fluorinated (001)-oriented m-HfO2 slab with 7.6 bridge-bonded F atoms per nm², surface Hf atom (bonded to 5 O and 2 F, and to F of the adsorbate; 1.5 Å below the adsorbate-free surface's top heavy atom) beside intact adsorbed MoF6, at a coverage of 0.95/nm² by r2SCAN ΔSCF on r2SCAN+rVV10 geometries (remark: its lab check passed, but had no case like this; one of several forms of this termination; the surface is metastable, as it has a lower form; partly dissociated, with a bond stretched by over 18%; its calibration, in a metal, may not carry over; at best metastable, as a reacted form is lower; less sure for a transition metal in a compound) → Hf 4f7/2 binding energy (referenced to the vacuum level of the adsorbate-free surface, calibrated to one measured line) 23.26 eV